First-principles data

* Pb2NiPuO8 (space group No. 65): r²SCAN+U Pu 6d orbital occupancy per atom 1.5, centroid of the occupied Pu 6d PDOS (E_VBM = 0) -3.54 eV, Pu 5f orbital occupancy per atom 4.7, centroid of the occupied Pu 5f PDOS (E_VBM = 0) -1.82 eV, O 2p orbital occupancy per atom 4.7, centroid of the occupied O 2p PDOS (E_VBM = 0) -2.39 eV
* Sc6FeSn2 (space group No. 189): r²SCAN Sn 5p orbital occupancy per atom 3.5, band center ε_5p − E_F of occupied Sn states -2.23 eV
* Li2CrCl4 (space group No. 12): r²SCAN+U Cr 3d orbital occupancy per atom 4.6, centroid of the occupied Cr 3d PDOS (E_VBM = 0) -2.01 eV, Cl 3p orbital occupancy per atom 5.6, centroid of the occupied Cl 3p PDOS (E_VBM = 0) -3.99 eV
* Cs2RbCr2Cl7 (space group No. 139): r²SCAN+U+rVV10 Cl 3p orbital occupancy per atom 5.6, band center ε_3p − E_F of occupied Cl states -4.17 eV
* La3Cu2AmO8 (space group No. 99): r²SCAN+U Am 6d orbital occupancy per atom 1.2, band center ε_6d − E_F of occupied Am states -3.86 eV, Am 5f orbital occupancy per atom 6.1, band center ε_5f − E_F of occupied Am states -0.92 eV, O 2p orbital occupancy per atom 4.8, band center ε_2p − E_F of occupied O states -3.10 eV
* Ag8In2Al (space group No. 12): r²SCAN Ag 4d orbital occupancy per atom 9.8, band center ε_4d − E_F of occupied Ag states -5.10 eV, In 5s orbital occupancy per atom 1.4, band center ε_5s − E_F of occupied In states -5.75 eV, In 5p orbital occupancy per atom 2.5, band center ε_5p − E_F of occupied In states -3.04 eV
* Sr2AgBi2 (space group No. 12): r²SCAN+rVV10 Ag 4d orbital occupancy per atom 9.9, band center ε_4d − E_F of occupied Ag states -4.98 eV, Bi 6s orbital occupancy per atom 1.8, band center ε_6s − E_F of occupied Bi states -10.92 eV, Bi 6p orbital occupancy per atom 4.4, band center ε_6p − E_F of occupied Bi states -2.25 eV
* La8As4PS3 (space group No. 166): r²SCAN+rVV10 La 5d orbital occupancy per atom 2.0, La 4f orbital occupancy per atom 0.2, band center ε_4f − E_F of occupied La states -2.30 eV, As 4s orbital occupancy per atom 1.5, band center ε_4s − E_F of occupied As states -10.42 eV, As 4p orbital occupancy per atom 3.7